DFT results

crystal & system & functional & remark & ¹⁷O C_Q [MHz] \\
\hline
amorphous In-Zn oxide (In:Zn = 1:2) & O atom (bonded to 2 In and 2 Zn at 1.90 to 2.27 Å), defect-free, quenched sample 7 & HSE06 on r2SCAN geometries & such values missed their lab check; a learned potential made the glass & 1.54 \\
In-Ga-Zn oxide (amorphous, 1:1:2 metal atomic ratio) & O atom (bonded to 2 In and 2 Zn; 2.77 Å from the defect) at an O vacancy (charge +2; the missing O was bonded to 2 In, 1 Ga and 1 Zn; nearest metals In at 2.3 Å, Zn at 2.5 Å, Ga at 2.8 Å, In at 2.8 Å and Ga at 3.0 Å) & LAK on r2SCAN geometries & such values missed their lab check; a learned potential made the glass & 1.57 \\